Calculated properties

* wolframite-type MgWO4 (space group P2/c), +0.8% biaxial strain in the (001) plane: PET-OMAD-S (machine-learned potential) energy relative to the unstrained cell 1.052 meV/atom, mean in-plane stress, positive in tension 1.895 GPa
* ordered Sc0.25In0.5Al0.25N (space group Cmmm), at 1.5 GPa: PBEsol volume 11.2 Å³/atom
* ordered Cd0.5Hg0.5S (space group R3m): r2SCANh calculated smallest direct gap 1.064 eV
* Ca2CuN2 (space group C2/m): HSE06 calculated smallest direct gap 1.382 eV
* ordered Cd0.4Zn0.6S0.4Se0.6 (space group Imm2), -2.25% uniaxial strain along [010], other dimensions held: PBEsol lowest optical phonon at the zone centre (negative if imaginary) 30.24 cm⁻¹
* ScTaO4 (space group P2_1/c): GW (G0W0@HSE06) calculated smallest direct gap 4.584 eV
* ordered Mg0.75Zn0.25Se (space group R-3m): PET-OMat-S (machine-learned potential) elastic constant C44 27.88 GPa, Poisson's ratio (Hill average) 0.284, longitudinal speed of sound in a polycrystal 4.672 km/s, transverse speed of sound in a polycrystal 2.564 km/s, elastic Debye temperature 310.7 K
* SrCa2Zr3N6 (space group C2/m): r²SCAN formation energy -1.69 eV/atom